{"compound": "CaAl2Si2-type BaMg2As2", "method": "r2SCAN+rVV10", "volume [Å³/atom]": 26.7}